{"formula": "a bilayer of SnSSe (Se-Sn-S from the bottom) on SnSe2 in AbC AcB stacking", "case": "sites lettered from the bottom, anions in capitals, strained to a common lattice", "xc": "optB86b-vdW", "remark": "not checked against measurements", "E_v vs. top-surface vacuum level [eV]": -6.302, "conduction band edge E_c relative to the vacuum level on the upper side [eV]": -5.689}
{"formula": "antiparallel bilayer CdI2-type ZnBr2 on GaSe, AbbA BaC stacking", "case": "sites lettered from the bottom, anions in capitals, strained to a common lattice", "xc": "rev-vdW-DF2 with spin-orbit coupling", "remark": "not checked against measurements", "E_VBM relative to the top-surface vacuum level, at k = Γ + 0.21(K − Γ) [eV]": -5.889, "fraction of the VBM probability density in layer 1 from the bottom [%]": 94, "fraction of the VBM probability density in layer 2 from the bottom [%]": 6, "conduction band edge at Γ with respect to the vacuum level above the slab [eV]": -4.091, "wavefunction weight on layer 1 from the bottom at the conduction band edge E_c [%]": 74, "wavefunction weight on layer 2 from the bottom at the conduction band edge E_c [%]": 26}
{"formula": "a parallel bilayer of WSi2N4 in AbBcBbA BcCaCcB stacking", "case": "under a vertical pressure of 1 GPa, sites lettered from the bottom, anions in capitals", "xc": "rev-vdW-DF2", "remark": "not checked against measurements", "E_v vs. top-surface vacuum level [eV]": -5.147, "conduction band edge E_c relative to the vacuum level on the upper side [eV]": -3.267}
{"formula": "bilayer of MoSiGeN4 (N-Si-N-Mo-N-Ge-N from the bottom) on MoSi2N4 in AbBcBbA CbBaBbC stacking", "case": "sites lettered from the bottom, anions in capitals, strained to a common lattice", "xc": "rev-vdW-DF2", "remark": "not checked against measurements", "E_v vs. top-surface vacuum level [eV]": -6.034, "conduction band edge E_c relative to the vacuum level on the upper side [eV]": -4.514}
{"formula": "a 6-layer stack of MoS2 in AbA BcB CaC AbA CaC BcB stacking", "case": "sites lettered from the bottom, anions in capitals", "xc": "rev-vdW-DF2 with spin-orbit coupling", "remark": "not checked against measurements", "zone-center VBM energy with the top-side vacuum level set to zero [eV]": -5.430, "fraction of the VBM probability density in layer 1 from the bottom [%]": 1, "fraction of the VBM probability density in layer 2 from the bottom [%]": 6, "fraction of the VBM probability density in layer 3 from the bottom [%]": 26, "fraction of the VBM probability density in layer 4 from the bottom [%]": 42, "fraction of the VBM probability density in layer 5 from the bottom [%]": 22}
{"formula": "1L-PbS in the SnS-type phase", "case": "relaxed from a polar start", "xc": "r2SCAN+rVV10", "remark": "not checked against measurements; it has no polar well", "E_VBM relative to the top-surface vacuum level, at k = Γ + 0.80(Y − Γ) [eV]": -4.608, "conduction band minimum relative to the vacuum above (at 0.84 of the way from Γ to X) [eV]": -2.516}
{"formula": "a bilayer of H-MoSeTe (Te-Mo-Se from the bottom) on H-MoSeTe (Se-Mo-Te from the bottom) in AbA BaB stacking", "case": "sites lettered from the bottom, anions in capitals", "xc": "LDA", "remark": "not checked against measurements", "E_v vs. top-surface vacuum level [eV]": -5.680, "conduction band edge E_c relative to the vacuum level on the upper side [eV]": -4.614}
{"formula": "5-layer stack of InSe in AbbA BccB AbbA BccB CaaC stacking", "case": "sites lettered from the bottom, anions in capitals", "xc": "optB86b-vdW", "remark": "not checked against measurements", "E_v vs. top-surface vacuum level [eV]": -5.567, "conduction band edge E_c relative to the vacuum level on the upper side [eV]": -4.970}